{"formula": "U4CoGa12", "sg": "Im-3m, no. 229", "xc": "r²SCAN", "magnetic moment per atom [μB/atom]": 0.00}
{"formula": "RbK2NpS4", "sg": "P2/m", "xc": "r2SCAN+rVV10", "magnetic moment per atom [μB/atom]": 0.00}
{"formula": "Co6GeSi", "sg": "P4/mmm, no. 123", "xc": "r²SCAN", "magnetic moment per atom [μB/atom]": 1.26}
{"formula": "LaMn2Al10", "sg": "Cmcm", "xc": "r²SCAN", "magnetic moment per atom [μB/atom]": 0.00}
{"formula": "Ca2CrAl3", "sg": "P63/mmc", "xc": "r²SCAN", "magnetic moment per atom [μB/atom]": 0.00}
{"formula": "Li2AgMnBr6", "sg": "P1, no. 1", "xc": "r2SCAN+U+rVV10", "magnetic moment per atom [μB/atom]": 0.40}
{"formula": "RbPdUS3", "sg": "Cmcm, no. 63", "xc": "r2SCAN+rVV10", "magnetic moment per atom [μB/atom]": 0.00}
{"formula": "Np3AmO8", "sg": "R-3m", "xc": "r²SCAN", "magnetic moment per atom [μB/atom]": 1.17}
{"formula": "K5US5", "sg": "C2/m, no. 12", "xc": "r2SCAN+rVV10", "magnetic moment per atom [μB/atom]": 0.00}
{"formula": "Zr5Al2Sb", "sg": "I4/mcm, no. 140", "xc": "r²SCAN", "magnetic moment per atom [μB/atom]": 0.00}
{"formula": "TiIBr2", "sg": "Amm2, no. 38", "xc": "r2SCAN+U+rVV10", "magnetic moment per atom [μB/atom]": 0.00}
{"formula": "Mn3O4F2", "sg": "Cm, no. 8", "xc": "r2SCAN+U", "magnetic moment per atom [μB/atom]": 0.00}
{"formula": "Ta2WCr", "sg": "P4/mmm, no. 123", "xc": "r²SCAN", "magnetic moment per atom [μB/atom]": 0.00}
{"formula": "SrMn(PO4)2", "sg": "P-1, no. 2", "xc": "r2SCAN+U", "magnetic moment per atom [μB/atom]": 0.25}
{"formula": "Sr2NiRh", "sg": "R3m, no. 160", "xc": "r2SCAN+rVV10", "magnetic moment per atom [μB/atom]": 0.00}
{"formula": "NaMnPO4", "sg": "Cmcm, no. 63", "xc": "r2SCAN+U", "magnetic moment per atom [μB/atom]": 0.00}